Simulation summary

r2SCAN+rVV10 gives a Si atom (in ClH2Si; bonded to 2 H and Cl, and to N of the surface) of reacted SiH2Cl2 (split into ClH2Si (on N and Si) and Cl (on Si)) on pristine (0001) facet of β-phase Si3N4 (coverage 0.67 × 10¹⁴ cm⁻²) (remark: the surface is metastable, as it has a lower form; other products may be lower) a length of the shortest silicon–hydrogen bond of 1.46 Å, a longest Si–H bond of 1.47 Å, a silicon–chlorine bond length of 2.17 Å, a silicon–nitrogen bond distance to the surface of 1.71 Å and a height relative to the topmost heavy atom of the surface before adsorption of 1.2 Å.

r2SCAN+rVV10 gives a Si atom (bonded to 2 H and Si, and to O of the surface) of intact adsorbed Si2H6 on OH-terminated m-HfO2(-111) (terminal OH: 2.3 nm⁻², bridging OH: 2.3 nm⁻²) (coverage 0.76 × 10¹⁴ cm⁻²) a length of the shortest silicon–hydrogen bond of 1.49 Å, a longest Si–H bond of 1.62 Å, a bond length d(Si-Si) of 2.34 Å, a silicon–oxygen bond distance to the surface of 1.72 Å and a height relative to the topmost heavy atom of the surface before adsorption of 0.5 Å.

r2SCAN+rVV10 predicts that a Si atom (bonded to 3 H and N; one of 3 alike) of intact adsorbed trisilylamine on clean Si-Co-Si trilayer-terminated CoSi2(111) (coverage 0.91 × 10¹⁴ cm⁻²) (remark: at best metastable, as a reacted form is lower) has a length of the shortest silicon–hydrogen bond of 1.47 Å, a longest Si–H bond of 1.49 Å, a silicon–nitrogen bond length of 1.82 Å and a height relative to the topmost heavy atom of the surface before adsorption of 2.9 Å.

r2SCAN+rVV10 gives a Si atom (bonded to 3 H and N, and to O of the surface) of intact adsorbed SiH3(NiPr2) on clean (100) surface of MgO (coverage 0.71 × 10¹⁴ cm⁻²) a length of the shortest silicon–hydrogen bond of 1.54 Å, a longest Si–H bond of 1.58 Å, a silicon–nitrogen bond length of 1.76 Å, a silicon–oxygen bond distance to the surface of 1.73 Å and a height relative to the topmost heavy atom of the surface before adsorption of 1.9 Å.

r2SCAN+rVV10 gives a Si atom (in a molecule with no bond to the surface; bonded to 3 H and Si; one of 2 alike) of intact adsorbed Si2H6 on clean surface of InGaZnO4 in the amorphous phase (coverage 0.86 × 10¹⁴ cm⁻²) (remark: one small patch, and a learned potential made the glass; at best metastable, as a reacted form is lower) a length of the shortest silicon–hydrogen bond of 1.48 Å, a longest Si–H bond of 1.50 Å, a bond length d(Si-Si) of 2.35 Å and a height relative to the topmost heavy atom of the surface before adsorption of -0.1 Å.